Computed values

[DFT (r2SCAN)] PtZnAl4 (space group I422, #97), +1.6% axial strain in the [001] direction: DOS within ~0.2 eV of E_F = 0.336 states/eV per atom
[DFT-LDA] AlAs (space group P63/mmc), at 2 GPa: DOS within ~0.2 eV of E_F = 0.227 states/eV per atom, mean carrier speed at the Fermi energy = 6.005 10⁵ m/s
[DFT (PBE)] Mn2NiCuSb2 (space group R3m, #160): DOS within ~0.2 eV of E_F = 0.331 states/eV per atom, spin polarization P close to the Fermi level = 12.25 %, maximum local spin moment = 3.871 Bohr magnetons
[RPBE] Cs2BaTiS4 (space group P-3m1, #164): DOS within ~0.2 eV of E_F = 0.759 states/eV per atom, spin polarization P close to the Fermi level = 28.63 %, maximum local spin moment = 0.764 Bohr magnetons
[DFT (r2SCAN)] B1 silicon carbide, (001)-plane biaxial strain: +3%, cell clamped out of plane: DOS within ~0.2 eV of E_F = 0.169 states/eV per atom, mean carrier speed at the Fermi energy = 5.569 10⁵ m/s
[DFT (PBEsol)] CeIr2Ga2 (space group I4/mmm, #139) (remark: doubtful): DOS within ~0.2 eV of E_F = 1.193 states/eV per atom, spin polarization P close to the Fermi level = 43.06 %
[DFT (PBEsol)] PtCu3Al4 (space group P4/mmm, #123), +3% equibiaxial strain in (001): DOS within ~0.2 eV of E_F = 0.271 states/eV per atom, mean biaxial stress (tension positive) = 3.027 GPa
[DFT-LDA] PtTe (space group R-3m, #166), +1% equibiaxial strain in (0001): DOS within ~0.2 eV of E_F = 0.496 states/eV per atom, mean carrier speed at the Fermi energy = 7.917 10⁵ m/s
[DFT (PBE)] LiAuCuTl (space group F-43m): DOS within ~0.2 eV of E_F = 0.270 states/eV per atom, mean carrier speed at the Fermi energy = 11.82 10⁵ m/s
[SCAN] HfVNb2N4 (space group Pmm2, #25): DOS within ~0.2 eV of E_F = 0.433 states/eV per atom
[DFT-LDA] nickel disilicide (space group Fm-3m, #225): DOS within ~0.2 eV of E_F = 0.295 states/eV per atom, mean carrier speed at the Fermi energy = 6.779 10⁵ m/s
[r²SCAN+D3(BJ)-ATM] Ti3IrSi4 (space group Pm, #6): DOS within ~0.2 eV of E_F = 0.483 states/eV per atom
[r²SCAN+rVV10] In2B3N3As2 (space group R3m), at 1.5 GPa (remark: doubtful): DOS within ~0.2 eV of E_F = 0.142 states/eV per atom
[DFT-LDA] Li4AgInSn2 (space group R-3m, #166), -0.75% axial strain in the [11-20] direction: DOS within ~0.2 eV of E_F = 0.328 states/eV per atom
[r²SCAN+rVV10] D022-TiGa3 (space group I4/mmm), on the lattice of TiAl3: DOS within ~0.2 eV of E_F = 0.373 states/eV per atom, mean carrier speed at the Fermi energy = 5.441 10⁵ m/s
[DFT (r2SCAN)] CuAl3 (space group R-3m, #166): DOS within ~0.2 eV of E_F = 0.348 states/eV per atom